Computed values

tetragonal SrScSn (P4/nmm) was studied in DFT (PBEsol), where its density of states within about 0.2 eV of the Fermi energy equals 1.365 states/eV per atom, its G_Hill equals 20.94 GPa, its modulus of elasticity (Hill average) equals 53.58 GPa, its C11 equals 75.52 GPa, its C12 equals 11.75 GPa and its C13 equals 33.25 GPa.
Within mTASK, rhombohedral ordered HgSe₀.₈Te₀.₂ (R3̄m) (remark: doubtful) is found to have a density of states within about 0.2 eV of the Fermi energy of 0.372 states/eV per atom.
Within r2SCAN meta-GGA, rhombohedral YAuF₆ (R3̄) (remark: doubtful: it relaxed to a cell whose proportions differ from the given one's by over 8%) is found to have a density of states within about 0.2 eV of the Fermi energy of 1.128 states/eV per atom.
Within HISS+SOC, tetragonal PtAgCu (I4mm) (fixed AuAgCu cell) is found to have a density of states within about 0.2 eV of the Fermi energy of 0.283 states/eV per atom and an avg. Fermi velocity vF of 10.80 10⁵ m/s.
orthorhombic Ca₂PdNiZn (Imm2) (+1.5% equibiaxial strain in (001)) was studied in r²SCAN+rVV10, where its density of states within about 0.2 eV of the Fermi energy equals 0.459 states/eV per atom, its strain energy per atom equals 2.629 meV/atom and its average in-plane normal stress (+ tensile, − compressive) equals 1.482 GPa.
trigonal Au₂CrO₂ (P3̄m1) ((0001) plane strained biaxially by +1%, remaining dimensions unchanged) was studied in r2SCAN meta-GGA (remark: doubtful), where its density of states within about 0.2 eV of the Fermi energy equals 0.359 states/eV per atom.
orthorhombic GeSi₄C (Imm2) (fixed SnSi₄C cell) was studied in LDA+SOC, where its density of states within about 0.2 eV of the Fermi energy equals 0.051 states/eV per atom.
hexagonal SrZnGa (P6₃/mmc) was studied in DFT (PBEsol), where its density of states within about 0.2 eV of the Fermi energy equals 0.696 states/eV per atom, its orientationally averaged unscreened plasma frequency equals 4.746 eV, its basal-plane Drude plasma energy ħω_p equals 4.332 eV, its Drude plasma energy ħω_p along the c axis equals 5.481 eV, its direction-averaged ρλ equals 12.72 10⁻¹⁶ Ω m² and its basal-plane resistivity scaling figure of merit (ρ0λ) equals 14.87 10⁻¹⁶ Ω m².